{"formula": "Ta3Nb8", "sg": "C2/m", "xc": "DFT-HSE06", "density of states within about 0.4 eV of the Fermi level [states/eV per atom]": 1.183}
{"formula": "CrFeNi6", "sg": "P4/mmm", "case": "neutral Cr-on-Ni antisite defect (Cr_Ni) (next to 4 Cr and 8 Ni), 32-atom cell", "xc": "DFT-PBEsol", "remark": "doubtful", "density of states within about 0.4 eV of the Fermi level [states/eV per atom]": 1.103, "spin polarisation near the Fermi level [%]": 2.07, "net spin moment of the cell [μB]": 25.08, "largest spin moment on one atom [μB]": 2.900}